1. GaAs (space group F-43m), C on As's site at the Ga core of the Lomer edge dislocation, Burgers vector 1/2⟨110⟩, line along ⟨110⟩, glide plane (001), core structure: 5/7 ring, one defect per 16.0 Å of line: HSE06 on r2SCAN geometries (remark: the same calculation in r2SCAN missed its lab check in Si; includes the potential of a charged line, which depends on the cell; the crystal between the cell's cores is strongly sheared) defect–dislocation binding energy at E_F = E_V + 0.28 eV, positive for attraction 0.99 eV, defect–dislocation binding energy at E_F = E_V + 0.69 eV, positive for attraction 0.42 eV
2. Si (space group Fd-3m, cubic), Pt_Si at the 90° Shockley partial, Burgers vector 1/6⟨112⟩, line along ⟨110⟩, glide plane (111), core structure: glide set, with the double-period reconstruction, one defect per 15.4 Å of line: dielectric-dependent r2SCAN hybrid on r2SCAN geometries (remark: the same calculation in r2SCAN missed its lab check) dislocation binding energy of the defect with charge 0, positive if attractive 1.15 eV